At the DFT (r2SCAN) level, the (10-11) surface plane of CaMg2Bi2 (P-3m1) shows a VBM depth below vacuum of 3.95 eV.
According to DFT (r2SCAN), the (112) surface plane of CuAu-ordered InGaSb2 has a VBM depth below vacuum of 4.71 eV.
At the DFT (r2SCAN) level, the (100) surface of La3NTe3 (Pnma) shows a VBM depth below vacuum of 5.09 eV.
At the DFT (r2SCAN) level, the (101) surface plane of NaZn2GaSe4 (I-42m) shows a VBM depth below vacuum of 5.35 eV.
At the DFT (r2SCAN) level, the (21-31) surface plane of Sm6SbO12 (R-3) (remark: 4f levels left out) shows a VBM depth below vacuum of 5.68 eV.
According to DFT (r2SCAN), the (01-12) surface plane of Mg2AlCr3S8 (R-3m) has a VBM depth below vacuum of 5.88 eV.
At the r²SCAN+rVV10 level, the (101) surface plane of BiPS4 (Ibca) shows a VBM depth below vacuum of 6.19 eV.
At the DFT (r2SCAN) level, the (100) surface plane of Sc3NS3 (Pnma) shows a VBM depth below vacuum of 5.83 eV.
At the DFT (r2SCAN) level, the (001) surface plane of CuIn3Sb2Te2 (P-4m2) shows a VBM depth below vacuum of 5.41 eV.
At the r²SCAN+rVV10 level, the (110) surface plane of Tl3AgTe2 (P2_1/c) shows a VBM depth below vacuum of 4.46 eV.
According to r²SCAN+D4, the (100) surface plane of GeSiSe3 (P2_1/c) has a VBM depth below vacuum of 5.53 eV.
According to r²SCAN+rVV10, the (100) surface plane of Ag2GeSeS2 (Cmc2_1) has a VBM depth below vacuum of 5.76 eV.
According to DFT (r2SCAN), the (001) surface plane of PbSc2Te4 (P2/m) has a VBM depth below vacuum of 4.15 eV.
At the r²SCAN+rVV10 level, the (101) surface plane of Zn2SiTe4 (I-42m) shows a VBM depth below vacuum of 5.43 eV.
At the r²SCAN+rVV10 level, the (0001) surface plane of NaMg4P3 (R-3m) shows a VBM depth below vacuum of 3.16 eV.
At the DFT (r2SCAN) level, the (201) surface plane of β-LaS2 shows a VBM depth below vacuum of 4.54 eV.
According to r²SCAN+rVV10, the (0001) surface plane of Mg2Ga2Te2Se3 (P-3m1) has a VBM depth below vacuum of 5.26 eV.
At the DFT (r2SCAN) level, the (110) surface plane of In2Ti2O7 (C2/m) shows a VBM depth below vacuum of 7.39 eV.
At the r²SCAN+rVV10 level, the (010) surface plane of Ga5As3S3 (Cm) shows a VBM depth below vacuum of 5.89 eV.
At the r²SCAN+rVV10 level, the (010) surface plane of RbZnScTe3 (Cmcm) shows a VBM depth below vacuum of 2.79 eV.
According to DFT (r2SCAN), the (010) surface plane of InGa2AlO6 (P-1) has a VBM depth below vacuum of 6.76 eV.
According to r²SCAN+rVV10, the (021) surface plane of wittichenite-type Cu3SbS3 has a VBM depth below vacuum of 4.92 eV.
According to DFT (r2SCAN), the (101) surface plane of anatase-type ZrO2 (I4_1/amd) has a VBM depth below vacuum of 7.45 eV.
At the DFT (r2SCAN) level, the (111) surface of CuPdO2 (Pmna) shows a VBM depth below vacuum of 5.54 eV.
According to r²SCAN+rVV10, the (010) surface plane of Cd3Se2S (Cc) has a VBM depth below vacuum of 6.04 eV.
According to DFT (r2SCAN), the (100) surface plane of BaTe3 (P-42_1m) has a VBM depth below vacuum of 5.30 eV.
According to DFT (r2SCAN), the (100) surface plane of Ra2La2O5 (Cmce) has a VBM depth below vacuum of 2.39 eV.
According to r²SCAN+rVV10, the (102) surface plane of Ga4GeAs2Te (I-42m) has a VBM depth below vacuum of 5.01 eV.
At the r²SCAN+rVV10 level, the (131) surface plane of α-Zn3V2O8 shows a VBM depth below vacuum of 7.61 eV.
According to DFT (r2SCAN), the (010) surface plane of orthorhombic LiGaS2 has a VBM depth below vacuum of 6.61 eV.
At the DFT (r2SCAN) level, the (010) surface plane of In3AlN4 (Cm) shows a VBM depth below vacuum of 5.50 eV.
According to DFT (r2SCAN), the (101) surface plane of Cd2GeSe4 (I-42m) has a VBM depth below vacuum of 6.10 eV.